Calculated properties

OH-terminated amorphous SiO2 (4.1 OH nm⁻²), band of the skeletal bend at N bonded to two C and Si (mixed with the skeletal bend at Si bonded to two C, N and O; one mode per cell) at the reacting site after the step O-H* + SiMe3(NEt2) → O-SiMe2(NEt2)* + CH4, in-plane cell area of 1.5 nm²; GGA-PBEsol (remark: not checked against measurements; one small patch, and a learned potential made the glass; the product may have lower forms; rough, from few k-points); IR intensity per cell summed over both in-plane directions 190 km/mol
bare (111)-oriented Ag, band of the rock of CH3 bonded to Si (the highest in wavenumber of 3 such; 3 modes per cell) at the reacting site after the step SiMe3(NMe2) → SiMe3* + NMe2*, in-plane cell area of 1.2 nm²; rev-vdW-DF2 (remark: not checked against measurements; the product may have lower forms); IR band intensity per simulation cell (electric field along the surface normal) 57 km/mol
bare GaN(10-10) surface, band of the antisymmetric C-H stretch of CH3 bonded to Si (the 3rd highest in wavenumber of 3 such; 2 modes per cell) at the reacting site after the step SiMe3(NMe2) → SiMe3* + NMe2*, in-plane cell area of 1.0 nm²; GGA-PBEsol (remark: not checked against measurements; the product may have lower forms; rough, from few k-points); IR intensity per cell summed over both in-plane directions 17 km/mol
(0001) face of beta-Si3N4 carrying 6.0 NH2 sites and 6.0 NH sites per nm², band of the rock of CH3 bonded to C (the higher in wavenumber of 2 such; 2 modes per cell) at the reacting site after the step Ru(dmbd)(CO)3 → Ru(dmbd)(CO)2* + CO (dmbd = 2,3-dimethylbutadiene), in-plane cell area of 1.5 nm²; rev-vdW-DF2 (remark: not checked against measurements; the product may have lower forms); IR band intensity per simulation cell (electric field along the surface normal) 3.8 km/mol
Si(110) covered with hydrogen except at the reacting site, band of the Si-H stretch of SiH bonded to Ge and two Si (one mode per cell) beside the reacting site before the step GeH4(g) → GeH3* + H* (at two bonded surface atoms (bare Ge and bare Ge)), in-plane cell area of 1.3 nm²; GGA-PBEsol (remark: not checked against measurements); IR band intensity per simulation cell (electric field along the surface normal) 8.6 km/mol
otherwise H-terminated Si0.5Ge0.5(001)-(2×1), band of the antisymmetric deformation of GeH3 bonded to Si (4 modes per cell) at the reacting site after the step Ge2H6(g) → GeH3* + GeH3* (at the two atoms of one dimer (bare Si and bare Si)), in-plane cell area of 2.5 nm²; r²SCAN+rVV10 (remark: not checked against measurements; the product may have lower forms); IR band intensity per simulation cell (electric field along the surface normal) 2.8 km/mol
hydroxylated α-Al2O3(0001), with 15.3 bridging OH per nm², band of the skeletal bend at C bonded to O and Ru (mixed with the skeletal bend at Ru bonded to six C and O; the 2nd highest in wavenumber of 3 such; 2 modes per cell) at the reacting site after the step Ru(dmbd)(CO)3 → Ru(dmbd)(CO)2* + CO (dmbd = 2,3-dimethylbutadiene), 1.4 nm² cell; r²SCAN+rVV10 (remark: not checked against measurements; the product may have lower forms; less sure, as it couples to atoms that were held); IR band intensity per simulation cell (electric field along the surface normal) 3.2 km/mol
bare (0001)-oriented Ru, band of the symmetric Ru-C stretch of CH3 bonded to two Ru (one mode per cell) at the reacting site after the step AlMe3 → AlMe2* + Me*, in-plane cell area of 1.0 nm²; r²SCAN+rVV10 (remark: not checked against measurements; the product may have lower forms); IR band intensity per simulation cell (electric field along the surface normal) 0.2 km/mol
fluorinated hexagonal La2O3(0001), with 15.0 F per nm², band of the La-F stretch of F bonded to three La (mixed with the symmetric La-F stretch of F bonded to two La; antisymmetric La-F stretch of F bonded to three La; one mode per cell), in-plane cell area of 1.2 nm²; GGA-PBEsol (remark: not checked against measurements; one of several forms of this termination; less sure, as it couples to atoms that were held; rough, from few k-points); IR intensity per cell summed over both in-plane directions 200 km/mol
OH-covered monoclinic HfO2(-111) (2.3 terminal OH nm⁻², 2.3 bridging OH nm⁻²), band of the antisymmetric Hf-O stretch of O bonded to three Hf and Mo (one mode per cell) at the reacting site after the step O-MoO2Cl* + H2O → O-MoO2(OH)* + HCl (earlier: MoO2Cl2 binds at O-H and loses Cl as HCl), in-plane cell area of 1.3 nm²; r²SCAN+rVV10 (remark: not checked against measurements; the product may have lower forms; less sure, as it couples to atoms that were held); IR band intensity per simulation cell (electric field along the surface normal) 23 km/mol
amorphous InGaZnO4 with 6.9 OH per nm², band of the bend of OH bonded to two Zn (the lower in wavenumber of 2 such; one mode per cell) at the reacting site after the step O-H* + O-ZnEt* → (O)2Zn* + C2H6 (earlier: ZnEt2 binds at O-H and loses Et as C2H6), 1.2 nm² cell; GGA-PBEsol (remark: not checked against measurements; one small patch, and a learned potential made the glass; the product may have lower forms; less sure, as it couples to atoms that were held); IR band intensity per simulation cell (electric field along the surface normal) 2.5 km/mol
bare W(110), band of the bend of CH bonded to two C and W (mixed with the bend of CH bonded to two C and three W; C-C stretch of CH bonded to two C and W; the higher in wavenumber of 2 such; one mode per cell) at the reacting site after the step RuCp2 → Ru(C5H5)* + C5H5*, 1.1 nm² cell; GGA-PBEsol (remark: not checked against measurements; the product may have lower forms); IR band intensity per simulation cell (electric field along the surface normal) 0.2 km/mol